- Hg2Cd3Se2Te3 (#8), (001) in-plane biaxial strain of +1.6%: DFT (PBEsol) (remark: doubtful: it relaxed to a cell whose proportions differ from the given one's by over 8%) theoretical band gap 0.00 eV
- HfAg8 intermetallic (#139): SevenNet-0 (machine-learned potential) volume 18.3 Å³/atom
- ZnCd6S2Se5 (#160): hybrid DFT (HSE06) theoretical smallest direct gap 1.614 eV
- MgPbHg2Te4 (magnesium lead mercury telluride) (#121): DFT (r2SCAN) energy of formation -0.39 eV/atom
- Fr2CuCl5 (P4/mmm): DFT (PBEsol) volume 32.5 Å³/atom
- C8H7BrO2 (#2): DFT-LDA (remark: doubtful) hole mass (harmonic mean over directions) 3.685 m_e
- C10H4F2O2Se (Pnma): SevenNet-0 (machine-learned potential) (remark: doubtful: it includes the strain energy of another functional's geometry) energy of formation -0.29 eV/atom
- Cr4CoNiB4 (chromium cobalt nickel boride) (#47), (100) in-plane biaxial strain of -2%: MACE-MPA-0 (machine-learned potential) energy relative to the unstrained cell 11.23 meV/atom, mean in-plane stress, positive in tension -10.63 GPa
- PtIrGeSi (Pm), +0.75% biaxial strain in the (010) plane: PET-OMAD-S (machine-learned potential) volume 15.2 Å³/atom
- LaYTa2O8 (lanthanum yttrium tantalum oxide) (#5), (001) in-plane biaxial strain of -1%: HSE06@PBE theoretical band gap 5.92 eV
- K2HfHF5 (Amm2): HSE06+BSE binding energy of the lowest direct exciton 1.884 eV, energy of the lowest bright exciton 4.816 eV, onset of strong absorption (10 per μm) 4.628 eV, reflectance at 589 nm 6.665 %, refractive index at 589 nm 1.696
- RhCo6Pt (P-6m2): DFT (r2SCAN) net moment 1.56 μB/atom
- In3Ga2Sb5 (C2/m): DFT (r2SCAN) volume 26.4 Å³/atom
- Mn3GaVSe8 (manganese gallium vanadium selenide) (#160), (0001) in-plane biaxial strain of +1%: DFT (PBEsol) (remark: doubtful) volume 19.4 Å³/atom
- BaGeO3 (#166), with the lattice vectors of BaSiO3: DSH theoretical smallest direct gap 6.499 eV
- Mo3VS7Te (#156): r2SCAN+D3(BJ) volume 18.5 Å³/atom
- Co6AgCu (C2/m): SevenNet-0 (machine-learned potential) shear modulus (Hill average) 47.02 GPa, Young's modulus (Hill average) 129.8 GPa, Poisson's ratio (Hill average) 0.380, longitudinal speed of sound in a polycrystal 5.151 km/s, transverse speed of sound in a polycrystal 2.265 km/s, elastic Debye temperature 333.6 K
- Hf4GaO8 (hafnium gallium oxide) (#216): DFT-LDA density of states within about 0.4 eV of the Fermi level 0.228 states/eV per atom
- V4Fe5Ga (P4/mmm): PET-OMat-S (machine-learned potential) (remark: without LO-TO splitting) top optical phonon 318 cm-1
- Cr11Si5 (chromium silicide) (#221): DFT (PBEsol) (remark: doubtful) bulk modulus 218 GPa
- SnTe (tin telluride) (#139), with the lattice vectors of PbTe: r2SCAN+rVV10 mean distance to the nearest neighbour 2.891 Å, mean distance from the Sn site to its 6 nearest neighbours 3.314 Å
- MnSe2 (manganese selenide) (#164), ++− spin pattern: r2SCAN+rVV10 density of states within about 0.4 eV of the Fermi level 0.326 states/eV per atom, spin polarisation near the Fermi level 16.57 %, largest spin moment on one atom 3.335 μB, energy relative to the parallel start 59.52 meV per Mn atom; vs measured: MnSe2 (pyrite, Pa-3): ordered moment 5 μB (for Mn)
- Cu4MgCaSr2P4 (#12): DFT (r2SCAN) energy of formation -0.84 eV/atom
- CrZrN2 (chromium zirconium nitride) (#12), spin spiral with a rotation angle of 120°: hybrid DFT (HSE06) largest spin moment on one atom 2.592 μB